Calculated properties

1. one Cl atom on free-standing monolayer h-BN with a four-atom hole (one N and its three neighbours) whose 6 rim atoms each carry one H: r2SCAN+rVV10 (remark: r2SCAN+rVV10 missed the one such barrier measured; the atom probably desorbs more easily than it passes) barrier to pass through the sheet from where it lands 1.25 eV
2. one Cl atom on free-standing pristine monolayer 1H-WSe2: r2SCAN+rVV10 (remark: r2SCAN+rVV10 missed the one such barrier measured; bonds of the sheet break open; new bonds form within the sheet; the atom probably desorbs more easily than it passes) barrier to pass through the sheet from where it lands 6.69 eV
3. one In adatom on freestanding intact graphene with the in-plane lattice expanded by 2% biaxially: RPBE on r2SCAN+rVV10 geometries (remark: not checked against measurements) barrier to pass through the sheet from where it lands 11.28 eV
4. V/GaS monolayer with one upper-face S monovacancy (one V atom, no substrate): r2SCAN+rVV10 (remark: not checked against measurements; a trap on the path costs more to leave; from below, a trap on the path costs more to leave) barrier to pass through the sheet from where it lands (from above) 1.77 eV, barrier to pass through the sheet from where it lands (from below) 1.00 eV
5. one C atom on free-standing monolayer 1H-WSe$_2$ with two Se vacancies, one in each face and as close as they can be: RPBE-D3(0) on r2SCAN+rVV10 geometries (remark: r2SCAN+rVV10 missed the one such barrier measured; bonds of the sheet break open; only between two bound sites, not for getting free; partly strain, at r2SCAN+rVV10's lattice constant) barrier to pass through the sheet from where it lands 0.37 eV
6. single Cd atom on freestanding 1T-SnS$_2$ monolayer with one S vacancy in the top S layer: rev-vdW-DF2 on r2SCAN+rVV10 geometries (remark: not checked against measurements; may not be converged; a trap on the path costs more to leave; from below, a trap on the path costs more to leave) barrier to pass through the sheet from where it lands (from above) 0.85 eV, barrier to pass through the sheet from where it lands (from below) 0.68 eV
7. one Se atom on free-standing graphene with a four-atom hole (one C and its three neighbours): HSE06-D3(BJ) on r2SCAN+rVV10 geometries (remark: r2SCAN+rVV10 missed the one such barrier measured; bonds of the sheet break open; a lower site may be missing; only between two bound sites, not for getting free; partly strain, at r2SCAN+rVV10's lattice constant) barrier to pass through the sheet from where it lands 0.34 eV
8. one Br atom on free-standing graphene with a divacancy whose 4 rim atoms each carry one H: r2SCAN+rVV10 (remark: r2SCAN+rVV10 missed the one such barrier measured; the atom probably desorbs more easily than it passes) barrier to pass through the sheet from where it lands 4.47 eV